NbSi<sub>2</sub> (niobium disilicide) [P6<sub>2</sub>22], dissolved Cd, chemical potentials bounded by the elemental phases or spontaneous vacancy formation, competing compounds not considered
functional: r2SCAN
remark: this method missed its lab check
equilibrium activation energy of diffusion by Si vacancies, from its most stable site (Nb-rich): 2.35 eV
equilibrium activation energy of diffusion by Si vacancies, from its most stable site (Si-rich): 3.15 eV